crystal & symmetry & system & method & result \\
\hline
La$_{6}$RhSn$_{2}$(10$\bar{1}$0) surface & #189 & t$_{film}$ = 7.3 Å & SOGGA & DOS within ~0.2 eV of E$_{F}$ 1.191 states/eV per atom \\
InAlBSb$_{3}$(010) surface & #44 & t$_{film}$ = 8.3 Å & v2-sregTM & DOS within ~0.2 eV of E$_{F}$ 0.140 states/eV per atom \\
Mg$_{8}$La & - & (110)-oriented slab, ~14 Å thick ({100} of the parent cubic lattice), outermost Mg replaced by Ca & DFT-HSE06 & DOS within ~0.2 eV of E$_{F}$ 0.655 states/eV per atom \\
NaCl-type NpS(001) surface & - & t$_{film}$ = 5.4 Å & PBEsol+SOC & DOS within ~0.2 eV of E$_{F}$ 3.616 states/eV per atom; largest on-site spin moment 3.324 μ_B; max. abs. orbital moment on a single atom 2.813 μ_B \\
La3Sb2S & P-3m1 & (10-10) surface, 3.8 Å film & DFT-PBEsol & DOS within ~0.2 eV of E$_{F}$ 0.566 states/eV per atom \\
Fe$_{6}$CoPt$_{2}$Ni(110) surface & #99 & t$_{film}$ = 5.8 Å & HSEsol & DOS within ~0.2 eV of E$_{F}$ 0.306 states/eV per atom; largest on-site spin moment 3.567 μ_B \\
CoNi$_{3}$Cu$_{2}$(0001) surface & #164 & t$_{film}$ = 18.2 Å & DFT-r2SCAN & DOS within ~0.2 eV of E$_{F}$ 0.926 states/eV per atom; spin polarization ratio near the Fermi energy -70.40 %; largest on-site spin moment 2.153 μ_B \\
La$_{5}$NS$_{4}$(100) surface & #166 & t$_{film}$ = 13.6 Å & HISS & DOS within ~0.2 eV of E$_{F}$ 0.359 states/eV per atom \\
HfNbMn2 & Fm-3m & (110) surface, 6.5 Å film & mBEEF & DOS within ~0.2 eV of E$_{F}$ 0.907 states/eV per atom; spin polarization ratio near the Fermi energy -42.82 %; largest on-site spin moment 2.917 μ_B \\
RuRh2NiAl4 & P4mm & (110) surface, 10.5 Å film & DFT-r2SCAN & DOS within ~0.2 eV of E$_{F}$ 0.359 states/eV per atom \\
Cu2Al & Cmcm & (001) surface, 4.2 Å film & WC & DOS within ~0.2 eV of E$_{F}$ 0.485 states/eV per atom \\
La2SnO & P4/nmm & (001) surface, 9.2 Å film & DFT-r2SCAN & DOS within ~0.2 eV of E$_{F}$ 0.231 states/eV per atom \\